First-principles data

ordered HgS$_{0.25}$Se$_{0.75}$ (Cm)
functional: PET-MAD-S 1.6 (machine-learned potential)
bulk modulus: 48 GPa

Ba$_{3}$ZrHf$_{2}$O$_{9}$ (Cmmm)
functional: MACE-MPA-0+D3(BJ) (machine-learned potential)
bulk modulus: 162 GPa

CaPd$_{2}$ZrSn$_{2}$ (R3m)
functional: SevenNet-l3i5 (machine-learned potential)
bulk modulus: 78 GPa

LiAuO (I4/mmm)
functional: PBE+D3
bulk modulus: 80 GPa

Be$_{3}$MgS$_{2}$Se$_{2}$ (R3m)
functional: PET-OMat-S (machine-learned potential)
bulk modulus: 68 GPa

ordered Cs$_{0.5}$K$_{0.5}$F (P4/mmm)
functional: PBE
bulk modulus: 24 GPa

Y2InN3 (C2/m)
functional: MACE-MPA-0+D3(BJ) (machine-learned potential)
bulk modulus: 160 GPa

Cr$_{4}$MoN$_{5}$ (P-6m2)
functional: PET-OMat-S (machine-learned potential)
bulk modulus: 353 GPa